First-principles data

C2SiTi (P63mc, #186) | mBJ | effective mass of electrons 0.42 m_e
Ba2Mn2CuO5 (Cmmm) | r²SCAN | highest spin magnetic moment among all atomic sites 4.030 μ_B